Simulation summary

Task: estimate the r2SCAN ΔSCF on r2SCAN+rVV10 geometries result for a Si atom (bonded to 3 H and N, and to O of the surface; one of 2 alike) of intact adsorbed trisilylamine on hydroxylated (0001) surface of wurtzite ZnO with 5.6 bridging OH groups per nm² (θ = 0.92 nm⁻²) (remark: not checked against measurements; the slab has an unscreened polarization field; at best metastable, as a reacted form is lower; a bond of the surface opens).
Answer: Si 2p3/2 core-level shift with respect to gaseous SiH₃(NSi₂H₆) (its Si bound to 3 H and N) -2.79 eV, ΔE_i of the Si 2p3/2 level w.r.t. Si bonded to 3 H and N in gaseous SiH₃(NSi₂H₆) -1.13 eV and relaxation part of the Si 2p3/2 core-level binding-energy shift relative to Si with 3 H and N neighbors in isolated gas-phase SiH₃(NSi₂H₆) -1.66 eV